First-principles data

[HSE06 + SOC] PdZnLa2O6 (space group P2_1/c, monoclinic), electrons: Seebeck coefficient α for a doping density of 1e+18/cm³ at 900 K = -740 uV/K, Seebeck coefficient α for a doping density of 1e+19/cm³ at 900 K = -541 uV/K, Seebeck coefficient α for a doping density of 1e+20/cm³ at 900 K = -344 uV/K, Seebeck coefficient α for a doping density of 1e+21/cm³ at 900 K = -156 uV/K
[r2SCAN + SOC] In2GeSe4 (space group C2/m, monoclinic), electrons (remark: The undoped crystal's own electrons and holes change the coefficient by 10 μV/K or more up to 10¹⁹ per cm³ at 600 K and up to 10²⁰ at 900 K, and the second set's often at heavier doping and lower temperature too. Those values hang on the gap, and on giving electrons and holes the same relaxation time. r2SCAN usually makes a gap too narrow. HSE06 gives these bands a gap of 0.56 eV): Seebeck coefficient α for a doping density of 1e+18/cm³ at 900 K = -41 uV/K, Seebeck coefficient α for a doping density of 1e+19/cm³ at 900 K = -104 uV/K, Seebeck coefficient α for a doping density of 1e+20/cm³ at 900 K = -210 uV/K, Seebeck coefficient α for a doping density of 1e+21/cm³ at 900 K = -82 uV/K
[r2SCAN + SOC] Na2Mg2RuH8 (space group Pbam), electrons: Seebeck coefficient α for a doping density of 1e+18/cm³ at 900 K = -688 uV/K, Seebeck coefficient α for a doping density of 1e+19/cm³ at 900 K = -490 uV/K, Seebeck coefficient α for a doping density of 1e+20/cm³ at 900 K = -293 uV/K, Seebeck coefficient α for a doping density of 1e+21/cm³ at 900 K = -113 uV/K
[r2SCAN + SOC] GaYTe3 (space group Ama2, orthorhombic), holes (remark: The undoped crystal's own electrons and holes change the coefficient by 10 μV/K or more up to 10¹⁸ per cm³ at 600 K and up to 10¹⁹ at 900 K, and the second set's often at heavier doping and lower temperature too. Those values hang on the gap, and on giving electrons and holes the same relaxation time. r2SCAN usually makes a gap too narrow. HSE06 gives these bands a gap of 0.84 eV): Seebeck coefficient α for a doping density of 1e+18/cm³ at 900 K = 19 uV/K, Seebeck coefficient α for a doping density of 1e+19/cm³ at 900 K = 314 uV/K, Seebeck coefficient α for a doping density of 1e+20/cm³ at 900 K = 174 uV/K, Seebeck coefficient α for a doping density of 1e+21/cm³ at 900 K = 72 uV/K
[HSE06 + SOC] BaSrCu2S2F2 (space group P4mm), electrons: Seebeck coefficient α for a doping density of 1e+18/cm³ at 900 K = -617 uV/K, Seebeck coefficient α for a doping density of 1e+19/cm³ at 900 K = -419 uV/K, Seebeck coefficient α for a doping density of 1e+20/cm³ at 900 K = -224 uV/K, Seebeck coefficient α for a doping density of 1e+21/cm³ at 900 K = -66 uV/K
[r2SCAN + SOC] PbPt5Si (space group P4/mmm, tetragonal), electrons (remark: The undoped crystal's own electrons and holes change the coefficient by 10 μV/K or more up to 10²¹ per cm³ at 300 K, up to 10²¹ at 600 K and up to 10²¹ at 900 K, and the second set's often at heavier doping and lower temperature too. Those values hang on the overlap, and on giving electrons and holes the same relaxation time. HSE06 gives these bands no gap): Seebeck coefficient α for a doping density of 1e+18/cm³ at 900 K = -10 uV/K, Seebeck coefficient α for a doping density of 1e+19/cm³ at 900 K = -10 uV/K, Seebeck coefficient α for a doping density of 1e+20/cm³ at 900 K = -11 uV/K, Seebeck coefficient α for a doping density of 1e+21/cm³ at 900 K = -19 uV/K
[r2SCAN + SOC] ZrCaO3 (space group R3c, rhombohedral), electrons: Seebeck coefficient α for a doping density of 1e+18/cm³ at 900 K = -814 uV/K, Seebeck coefficient α for a doping density of 1e+19/cm³ at 900 K = -616 uV/K, Seebeck coefficient α for a doping density of 1e+20/cm³ at 900 K = -418 uV/K, Seebeck coefficient α for a doping density of 1e+21/cm³ at 900 K = -228 uV/K
[r2SCAN + SOC] Pt2LuB (space group P6_222, hexagonal), electrons (remark: The undoped crystal's own electrons and holes change the coefficient by 10 μV/K or more up to 10²⁰ per cm³ at 300 K, up to 10²¹ at 600 K and up to 10²¹ at 900 K, and the second set's often at heavier doping and lower temperature too. Those values, of which some even have their sign reversed, hang on the overlap, and on giving electrons and holes the same relaxation time. r2SCAN can close a real gap. HSE06 gives these bands no gap): Seebeck coefficient α for a doping density of 1e+18/cm³ at 900 K = -11 uV/K, Seebeck coefficient α for a doping density of 1e+19/cm³ at 900 K = -12 uV/K, Seebeck coefficient α for a doping density of 1e+20/cm³ at 900 K = -16 uV/K, Seebeck coefficient α for a doping density of 1e+21/cm³ at 900 K = -59 uV/K
[HSE06 + SOC] BaMgPF (space group P4/nmm), holes: Seebeck coefficient α for a doping density of 1e+18/cm³ at 900 K = 780 uV/K, Seebeck coefficient α for a doping density of 1e+19/cm³ at 900 K = 582 uV/K, Seebeck coefficient α for a doping density of 1e+20/cm³ at 900 K = 385 uV/K, Seebeck coefficient α for a doping density of 1e+21/cm³ at 900 K = 198 uV/K
[HSE06 + SOC] K2La2Ti3O10 (space group I4/mmm), electrons: Seebeck coefficient α for a doping density of 1e+18/cm³ at 900 K = -560 uV/K, Seebeck coefficient α for a doping density of 1e+19/cm³ at 900 K = -362 uV/K, Seebeck coefficient α for a doping density of 1e+20/cm³ at 900 K = -166 uV/K
[HSE06 + SOC] α-PbCsCl3, electrons: Seebeck coefficient α for a doping density of 1e+18/cm³ at 900 K = -440 uV/K, Seebeck coefficient α for a doping density of 1e+19/cm³ at 900 K = -250 uV/K, Seebeck coefficient α for a doping density of 1e+20/cm³ at 900 K = -103 uV/K
[r2SCAN + SOC] ZrAsO4 (space group Cm, monoclinic), holes: Seebeck coefficient α for a doping density of 1e+18/cm³ at 900 K = 814 uV/K, Seebeck coefficient α for a doping density of 1e+19/cm³ at 900 K = 616 uV/K, Seebeck coefficient α for a doping density of 1e+20/cm³ at 900 K = 418 uV/K, Seebeck coefficient α for a doping density of 1e+21/cm³ at 900 K = 219 uV/K